First-principles data

* A15 Mo3Si (Pm-3n), Mn substituting for Si, 1 in 8: r²SCAN (remark: doubtful) ΔE_sub 1.37 eV
* Ba₂MgAl₂As₄ (010) (No. 12), 4.0 Å thin film: LDA electron affinity (EA) 2.58 eV
* Au4Si (C2221), (001) surface, 7.8 Å film: GGA-PBEsol electron work function 4.99 eV
* La2SbTe3 (P4/nmm), P substituting for Te (site 1 of 3), 8.33% P: r²SCAN+D4 density of states N(E) averaged over approximately E_F ± 0.4 eV 0.244 states/eV per atom
* Mg2FeGa3 (P63/mmc): LDA net magnetization 0.14 μB per atom
* V₅Au (No. 65), Au-site Ag, on 1 of 4 sublattice sites: PET-OMat-S (machine-learned potential) ΔE_sub 1.13 eV
* LaYMg6 (P4/mmm): r²SCAN+D3(BJ) heat of formation -0.12 eV/atom
* L12 Ni₃Fe, Fe-site Ca, on 1 of 8 sublattice sites: GGA-PBEsol ΔE_sub 1.45 eV
* Sc₂Au₂Zn₃, thin (100)-oriented layer, roughly 9 angstroms thick, using the ordered phase's crystallographic axes, outermost gold atoms replaced by copper: GGA-PBEsol electron work function 3.62 eV
* D022 NbAl3 (I4/mmm), Sb substituting for Al (site 1 of 2), 1 in 27: HSE ΔE_sub 2.28 eV
* Ag₂CdSnTe₂SSe (No. 1): r²SCAN V/N 29.8 Å³/atom
* ZnCPN (No. 43): r²SCAN harmonic mean of the directional hole effective masses 1.500 m_0